DFT results

Q: What does DFT (r2SCAN) give for TiPt$_9$Al$_2$ (space group P4/mmm)?
A: The principal EFG component V$_{zz}$ at the Ti site is 0.29 ×10²¹ V/m², the electric field gradient asymmetry η at the titanium nucleus is 0.00, the modulus of the titanium nuclear quadrupole coupling e²Qq/h is 1.75 MHz, the highest NQR transition frequency for Ti is 0.376 MHz, the principal EFG component V$_{zz}$ at the Al site is 0.07 ×10²¹ V/m² and the electric field gradient asymmetry η at the aluminum nucleus is 0.00.

Q: What does DFT (r2SCAN) give for Na$_3$La$_9$O$_3$(BO$_3$)$_8$ (space group P$\bar{6}$2m)?
A: The electron eff. mass (ab plane) is 1.9 m_e and the electron effective mass along [001] is 1.4 m_e.

Q: What does hybrid DFT (HSE06) give for CaLa$_2$VO$_6$ (space group P2$_1$/c)?
A: The maximum magnitude of the atomic-sphere moment μ(V) is 0.79 Bohr magnetons.

Task: estimate the DFT (r2SCAN) result for HfZrFeCu (space group F-43m).
Answer: C11 193 GPa, C12 103 GPa and C44 48.5 GPa

Q: What does DFT (r2SCAN) give for CaTm$_2$S$_4$ (space group Pnma)?
A: The energy spacing of the two uppermost valence bands is 0.11 eV.

Task: estimate the DFT (r2SCAN) result for Sr(BF$_4$)Br (space group Pmn2$_1$).
Answer: average partial charge on strontium by Bader partitioning 1.71 e, average partial charge on boron by Bader partitioning 2.52 e, average partial charge on bromine by Bader partitioning -0.77 e and average partial charge on fluorine by Bader partitioning -0.86 e

Q: What does DFT (r2SCAN) give for BaMg3Zn2 (space group C2/m) (remark: metallic, and in good metals electrons carry most of the heat)?
A: The Pugh's ductility index (B/G) is 2.11, the longitudinal speed of sound is 3.93 km/s, the shear sound velocity is 2.12 km/s, the mean sound speed is 2.36 km/s, the θ$_{Debye}$ is 238 K and the minimum lattice thermal conductivity is 0.52 W m⁻¹ K⁻¹.

Task: estimate the r2SCAN+rVV10 result for Cs3Ag2PbCl9 (space group P-3m1).
Answer: shortest Ag–Cl distance 2.57 angstrom, shortest Pb–Cl distance 2.69 angstrom and shortest Cs–Cl distance 3.62 angstrom

Q: What does DFT (r2SCAN) give for Sr$_3$Al$_4$Sn$_2$ (space group P$\bar{6}$2m)?
A: The volume per atom is 27 Å^3/atom.

Q: What does DFT (r2SCAN) give for Ba$_7$Ca$_3$ (space group Amm2)?
A: The volume per atom is 59 Å^3/atom.

Q: What does DFT (r2SCAN) give for La$_2$NSeF (space group C2/m)?
A: The energy above the convex hull is 16 meV per atom, the cohesive energy of the solid is 5.92 eV per atom and the density is 5.85 g/cm^3.

Task: estimate the DFT (r2SCAN) result for Ti$_4$CrSb$_2$ (space group I4/mcm).
Answer: Ti 3d partial density of states at the Fermi level per eV per Ti atom 0.38, Cr 3d partial density of states at the Fermi level per eV per Cr atom 0.22, Sb 5s partial density of states at the Fermi level per eV per Sb atom 0.004 and Sb 5p partial density of states at the Fermi level per eV per Sb atom 0.065